{"formula": "CsBiMn2Br8", "sg": "R32", "xc": "r²SCAN+U+rVV10", "energy above hull (E_hull) [meV per atom]": 114, "theoretical density [g/cm^3]": 4.46, "formation enthalpy with spin-orbit coupling [eV atom⁻¹]": -1.129}
{"formula": "CuGaO2", "sg": "I-42d", "xc": "r2SCAN", "number of 3d electrons per copper atom in filled states": 9.8, "normalized first moment of the occupied Cu 3d projected density of states about E_F [eV]": -0.84, "number of 4s electrons per gallium atom in filled states": 0.5, "normalized first moment of the occupied Ga 4s projected density of states about E_F [eV]": -8.40, "number of 4p electrons per gallium atom in filled states": 0.8, "normalized first moment of the occupied Ga 4p projected density of states about E_F [eV]": -6.25}
{"formula": "TiAuGa", "sg": "Immm", "xc": "r2SCAN", "magnitude of the Ti spin magnetic moment with spin-orbit coupling [Bohr magnetons]": 0.81}
{"formula": "Mn2Al5Ge5", "sg": "Cmcm", "xc": "r2SCAN", "Mn 3d partial density of states at the Fermi level per eV per Mn atom": 0.53, "Al 3p partial density of states at the Fermi level per eV per Al atom": 0.16, "Ge 4s partial density of states at the Fermi level per eV per Ge atom": 0.040, "Ge 4p partial density of states at the Fermi level per eV per Ge atom": 0.32}